Calculated properties

| formula | case | method | remark | thermochemical threshold at 0 K [eV] |
|---|---|---|---|---|
| the gas-phase dissociative ionization e⁻ + Ni(CO)3(PF3) → Ni(CO)3⁺ + PF3 + 2 e⁻ | - | B2GP-PLYP-D3(BJ)//ωB97X-D3(BJ) | not checked against measurements; the double hybrid and the other functionals disagree | 11.17 |
| gas-phase dissociative electron attachment e⁻ + GeH3Ph → GeH2Ph + H⁻ | - | CCSD(T)//ωB97X-D3(BJ) | not checked against measurements | 2.82 |
| gas-phase electron-impact dissociative ionization (CF3CO)2O + e⁻ → CF3CO2⁺ (weakly bound complex) + CF3CO + 2e⁻ | parent molecule: trifluoroacetic anhydride | ωB97M-V//ωB97X-D3(BJ) | - | 11.35 |
| the gas-phase ion-pair formation e⁻ + Al(OAc)2 → Al(OAc)⁺ + OAc⁻ + e⁻ | - | CCSD(T)//ωB97X-D3(BJ) | not checked against measurements | 8.62 |